Simulation summary

diffusion of the Sc self-interstitial along the coincidence interface of Al3Sc(111) with N-terminated WC-type TaN(0001), 1:4 coincidence cell, rotation angle 0°, TaN strained by -1.6% and -1.6% by RPBE (remark: the same calculation in r2SCAN missed its lab check; an idealized interface; the defect's lowest form includes an antisite, and might come apart; a path might leave an antisite behind; the defect probably lies lower away from the interface) => activation energy for migration along [101̄] 2.51 eV, activation energy for migration along [1̄21̄] 2.51 eV, migration barrier along the easiest direction, referenced to bulk 1.73 eV, migration barrier in the easiest direction minus the bulk's, plus the segregation energy -0.15 eV